First-principles data

Compound; System; Method; Remark; Shortest bond length O-Hf [Å]; Longest bond length O-Hf [Å]; Bond length O-C (to the adsorbate) [Å]
hydroxylated monoclinic HfO2 (-111) facet with 2.3 terminal OH and 2.3 μ-OH groups per nm²; "surface O atom (bonded to 2 Hf, and to C of the adsorbate; 0.7 Å below the adsorbate-free surface's top heavy atom) beside intact adsorbed W(CO)6, adsorbed at a surface density of 0.76 × 10¹⁴ per cm²"; r2SCAN+rVV10; a bond of the surface opens; 2.11; 2.28; 1.32